Computed values

formula & symmetry & method & result \\
\hline
tetragonal Zr2Ge & P4/nmm & DFT-PBEsol & volume 19.5 Å³/atom \\
trigonal HfW2AlN4 & P3m1 & DFT-PBEsol & lowest optical phonon at the zone centre (negative if imaginary) 30.01 cm⁻¹ \\
monoclinic AlGaSSe2 & Cc & MACE-MPA-0 (machine-learned potential) & volume 28.3 Å³/atom \\
tetragonal MgSc2Hf & P4/mmm & PET-MAD-S 1.6 (machine-learned potential) & elastic constant C44 46.75 GPa; Poisson's ratio (Hill average) 0.289; longitudinal speed of sound in a polycrystal 4.175 km/s; transverse speed of sound in a polycrystal 2.275 km/s; elastic Debye temperature 263.1 K \\